Computed values

InZrCu4 (F-43m, no. 216) | DFT-PBEsol | formation energy -0.16 eV atom⁻¹
Sc3Al2AgSe8 (R3m, no. 160) | r2SCAN+D3(BJ)-ATM+SOC | formation energy -1.40 eV atom⁻¹